DFT results

DFT-r2SCAN run on TaAg6Al2 [I4/mmm] finished: volume per atom = 16.8 Å^3/atom
DFT-r2SCAN run on La4NiCd(331) slab [F-43m], NM calculation finished: surface energy per unit area = 0.88 J/m^2
r2SCAN, against HSE06's band edges run on Al2TeS4 [I4/m], H in an interstitial position finished: depth of the donor charge transition level from the CBM = 1.13 eV, acceptor level above the VBM = 1.44 eV, distance of the deepest charge transition level from the closer band edge = 1.13 eV, H⁺ interstitial formation energy at the valence band edge = 0.28 eV
DFT-r2SCAN run on Y3Pt [Pnma] finished: net magnetic moment μ = 0.15 Bohr magnetons per atom
r2SCAN+D4 run on SiAs2Te4 [R-3m] finished: interlayer sliding barrier = 2.02 meV/Å², interlayer sliding barrier (at the harder gap if there are two) = 2.02 meV/Å²
DFT-r2SCAN run on AuSbTeO6 [C2] finished: net magnetic moment μ = 0.00 Bohr magnetons per atom
DFT-r2SCAN run on Mg2Ti5N8 [C2/m], Cu in an interstitial position finished: change in cell volume induced by one extra copper atom = 2.3 Å^3, change in the cell's net magnetic moment due to a single copper interstitial = 0.00 μ_B
DFT-HSE06 run on SiS2 [P-31c] finished: calculated direct gap Eg^dir = 2.31 eV
DFT-r2SCAN run on Ta2RhAu [P4/nmm] finished: formation energy = -0.28 eV atom⁻¹
r2SCAN+rVV10 run on Bi2NiO4 [P4/ncc], gap: G0W0, wavelength: 589, thickness: 500 finished: calculated Kane energy parameter of the lowest vertical band-to-band transition = 0.00 eV
r2SCAN+rVV10 run on Ru9Zn6GeSb8(110) slab [Fm-3m] finished: surface energy per unit area = 1.77 J/m^2
DD-RSH-CAM with spin-orbit coupling run on Cu3Be2B3Te8 [P2221] finished: calculated DD-RSH-CAM direct–fundamental gap difference Eg,dir − Eg = 0.00 eV
DFT-r2SCAN run on Rh2NbAl [P4/mmm] finished: net magnetic moment μ = 0.00 Bohr magnetons per atom
DFT-HSE06 run on NH4SmI4 [P2/c] (remark: 4f levels left out) finished: calculated band-gap energy = 4.04 eV
DFT-r2SCAN run on BaSi5PN9 [Cm] finished: formation energy = -1.24 eV atom⁻¹
DFT-r2SCAN run on Ti2OsIr2Ge2(310) slab [F-43m] finished: surface energy per unit area = 2.51 J/m^2
DFT-r2SCAN run on PrCo2Ga [Pmma] (remark: 4f moments left out; the magnetic order is undecided) finished: max. atomic moment = 1.98 μ_B, magnetisation μ0M = 0.58 T, magnitude of the spin polarization at the Fermi level = 7 %, lowest energy among non-FM spin configurations, referenced to FM = 3 meV per magnetic atom
DFT-r2SCAN run on Fe7NiAuB8 [Pmmn] finished: calculated density = 8.31 g/cm^3, energy above the convex hull of competing phases = 29 meV/atom, atomization energy per atom = 5.53 eV atom⁻¹, total density of states (TDOS) at EF = 0.41 per eV per atom
DFT-r2SCAN run on Ti11Mo10Al59 [C2/m], neutral Mo vacancy finished: total magnetic moment difference (cell with one vacancy minus perfect cell) = 0.00 μ_B
DFT-r2SCAN run on Ba2Y8Fe13 [P-3m1] finished: net magnetic moment μ = 1.04 Bohr magnetons per atom
DFT-r2SCAN run on Mg4Pd3Sb4 [P-43m] finished: formation energy = -0.58 eV atom⁻¹
DFT-HSE06 run on TiGeF6 [P1] finished: calculated direct gap Eg^dir = 4.88 eV, calculated band gap with SOC = 4.85 eV
DFT-HSE06 run on Zn2PSe2S [C2/m] finished: volume per atom = 25.2 Å^3/atom
DFT-HSE06 run on Pb8Zr7TcO23F [P1] finished: calculated band-gap energy = 1.52 eV
r2SCAN+rVV10 run on K2Sc9Te10 [P-3m1] finished: incompressibility = 49 GPa
G0W0 with spin-orbit coupling run on CsAg2VSe3S [P1] finished: calculated band-gap energy = 1.92 eV
DFT-PBEsol run on La3Y2Al3O12(110) slab [Ia-3d] finished: surface energy per unit area = 1.85 J/m^2
DFT-r2SCAN run on RbTl3Cr2V2Cl12 [Pm] (remark: the magnetic order is undecided) finished: net magnetic moment μ = 0.00 Bohr magnetons per atom
DFT-r2SCAN run on KHf4Nb2N9 [Cmcm] finished: net magnetic moment μ = 0.00 Bohr magnetons per atom
r2SCANh run on Rb31BaLaTi7O32 [P1] finished: calculated density = 4.00 g/cm^3
r2SCAN+rVV10 run on Ag8In7CmTe12Se4 [P1] finished: elastic shear modulus = 10 GPa, E-modulus = 29 GPa
the study of adsorption in BEEF-vdW (on RPBE's structures) run on orthorhombic PtSi(010) slab, slab: large finished: standard deviation σ_BEEF of the binding energy of adsorbed CO = 0.14 eV